monoclinic KCdB3O6 (C2/c, monoclinic); r2SCAN; calculated energy gap: 4.40 eV
orthorhombic Fe3Ni2Pd3 intermetallic (Pmmm, orthorhombic); HSE06; calculated energy gap: 0.00 eV
C14H26MnO20S2 (P-1); HSE06; calculated energy gap: 3.63 eV
triclinic C11H10CuN4O5 (P-1, triclinic); HSE06; calculated energy gap: 3.67 eV
orthorhombic Ta2Nb2Pd intermetallic (Fmmm, orthorhombic); r2SCAN; calculated energy gap: 0.00 eV
monoclinic potassium strontium lanthanum selenide (KSr2LaSe4) (P2/m, monoclinic); HSE06; calculated energy gap: 2.20 eV
orthorhombic SrCuAl2 intermetallic (Cmcm, orthorhombic); r2SCAN; calculated energy gap: 0.00 eV
rhombohedral rubidium lithium protactinium telluride (Rb4LiPa3Te8) (R-3m, rhombohedral); r2SCAN+rVV10; calculated energy gap: 0.00 eV
Ba3InCl3F6 (P63/m); r2SCAN; calculated energy gap: 4.87 eV
monoclinic Cs6HF5 (C2/m, monoclinic); HSE06; calculated energy gap: 4.65 eV
orthorhombic ScZn2Ga intermetallic (Cmcm, orthorhombic); r2SCAN; calculated energy gap: 0.00 eV
tetragonal barium strontium titanium oxide (BaSrTi2O6) (I4mm, tetragonal); HSE06; calculated energy gap: 3.34 eV; vs experiment: Ba0.5Sr0.5TiO3 (alloy, Pm-3m): optical gap = 3.2 eV (film, spin-coated at 8000 rpm on Si, annealed at 850 C, Tauc plot from reflectance)
orthorhombic Hf2ZrRhAu2Al3 (Amm2, orthorhombic); r2SCAN; calculated energy gap: 0.00 eV
triclinic C5H5N9 (P-1, triclinic); HSE06; calculated energy gap: 3.75 eV
rhombohedral gadolinium gold sulfide (GdAuS2) (R-3m, rhombohedral); HSE06; calculated energy gap: 2.75 eV
triclinic C18H26CuN4O8S2 (P-1, triclinic); HSE06; calculated energy gap: 3.03 eV
trigonal rubidium dysprosium vanadium oxide (Rb3DyV2O8) (P-3m1, trigonal); HSE06 (remark: 4f levels left out); calculated energy gap: 4.98 eV
hexagonal cadmium oxide (CdO) (P63/m, hexagonal); HSE06; calculated energy gap: 1.48 eV; vs experiment: CdO (Fm-3m): optical gap = 2.2 eV
tetragonal Li4MgAu2Sn intermetallic (P-4m2, tetragonal); HSE06; calculated energy gap: 0.00 eV
monoclinic cesium barium protactinium sulfide (Cs3Ba2PaS6) (C2/m, monoclinic); HSE06; calculated energy gap: 3.37 eV
monoclinic strontium cobalt iridium oxide (Sr3Co2IrO9) (C2, monoclinic); HSE06; calculated energy gap: 1.63 eV
K3ScIn2O6 (C2/m); HSE06; calculated energy gap: 4.23 eV
C10H7BrClNO (P-1); r2SCAN+rVV10; calculated energy gap: 2.77 eV
NaCuOsO5 (C2/c); HSE06; calculated energy gap: 0.44 eV